First-principles data

| Formula | Space group | System | Method | Theoretical smallest direct gap [eV] | measured |
|---|---|---|---|---|---|
| GeO4Ti | Cmmm, No. 65 | lattice fixed to that of SnGeO4 | HSE06 | 2.532 | - |
| BGaP2 | R3m, No. 160 | - | HSE06@PBE | 2.091 | - |
| MgCdSe2 | R-3m | - | HSE06 | 1.707 | - |
| niningerite (MgS) | - | - | HSE06@PBE | 4.960 | - |
| B1 FNa | - | under uniaxial strain of +1% in the [111] direction | HSE06@PBE | 8.403 | unstrained FNa (Fm-3m): band gap = 11.0 eV |
| cristobalite-like BO4P | - | (100) biaxial strain, ε = -1.5% | GLLB-SC | 11.91 | - |
| wurtzite BeO | P63mc, No. 186 | - | mBJ | 9.605 | band gap = 10.6 eV |
| C2Ca-I | I4/mmm, No. 139 | under 20 GPa pressure | r2SCAN | 2.084 | - |
| zinc-blende CdSe | F-43m, No. 216 | - | HSEsol | 1.355 | band gap = 1.67 eV (zincblende) |
| rock-salt PbSe | - | (001) biaxial strain, ε = -0.8% | PBE | 0.196 | unstrained PbSe (rocksalt, Fm-3m): smallest direct gap = 0.29 eV (300 K) |
| BiNaTe2 | R-3m, No. 166 | - | PBEsol | 1.303 | - |
| ZnTe | F-43m | -0.5% biaxial strain in the (110) plane | PBEsol | 1.268 | unstrained ZnTe (sphalerite, F-43m): band gap = 2.25 eV (at Γ) |